Calculated properties

Calculations on a surface Si atom (bonded to 3 Si, and to O of the adsorbate; 0.1 Å above the adsorbate-free surface's top heavy atom) beside reacted hexafluoroacetylacetone (enol) (turned into C5H3F6O2 (with H from the slab, on Si)) on Si(110) with a full monolayer of H, one bound to each top Si atom (areal coverage of 0.80 per square nanometer) with r2SCAN+rVV10 (remark: other products may be lower) yield a smallest bonded Si–Si distance of 2.35 Å, an upper end of the Si–Si bond-length range of 2.37 Å and a length of the Si-O bond to the adsorbed species of 1.70 Å.